Computed values

| Compound | Space group | System | Theory | Remark | Result |
|---|---|---|---|---|---|
| CdF7RbZr | P21/m | - | DFT-r2SCAN | - | net magnetic moment 0.00 μB/atom |
| B2TaYb | Amm2 | - | DFT-r2SCAN | - | volume 13.9 Å³/atom |
| IrO4V | P-421m | - | DFT-r2SCAN | - | formation energy -1.78 eV/atom |
| La2AgAl | Fm-3m | - | DFT-r2SCAN | the magnetic order is undecided | largest atomic moment 0.08 μB; magnetisation 0.04 T; size of the spin polarisation at Fermi level 27 %; lead of parallel spins over the best other order 2 meV per magnetic atom |
| AsCaCr | P4/nmm | - | DFT-r2SCAN | - | net magnetic moment 0.00 μB/atom |
| manganese orthostannate | Cmmm | - | r²SCAN+U | - | density 5.40 g/cm³; energy above competing phases 88 meV/atom |
| lanthanum chromate(V) | P6222 | - | r²SCAN+U | - | density 4.03 g/cm³; energy above competing phases 56 meV/atom |
| Mg10Ni5O16 | I4/mmm | - | r²SCAN+U | - | volume 9.4 Å³/atom |
| As2HgLi4 | C2/m | - | DFT-r2SCAN | - | formation energy -0.61 eV/atom |
| Fe4Ge2Lu | Pnnm | spin polarisation off | DFT-r2SCAN | - | density 9.68 g/cm³; cohesive energy 4.31 eV/atom; states at Fermi level 1.58 per eV per atom |
| La2Lu4O9 | C2/m | - | DFT-r2SCAN | - | density 8.76 g/cm³; cohesive energy 7.13 eV/atom |
| Zr4NiP | P4/mcc | - | DFT-r2SCAN | - | net magnetic moment 0.00 μB/atom |
| CeScCSe | P63mc | - | DFT-PBE | - | volume 19.2 Å³/atom |
| AgLa2NaS4 | R-3m | - | the learned potential PET-MAD, at its own relaxed structure and not DFT's | - | volume in a learned potential, at its own relaxed structure 24.57 Å³ per atom; formation energy in a learned potential, at its own relaxed structures -1.849 eV per atom; energy above rivals in a learned potential, at its own relaxed structures 46 meV per atom |
| BaHgSe2 | Pmc21 | - | r²SCAN+rVV10 | - | density 6.55 g/cm³; energy above competing phases 20 meV/atom; cohesive energy 3.44 eV/atom |
| B2S2Se | Cm | - | r²SCAN+rVV10 | - | volume 19.2 Å³/atom |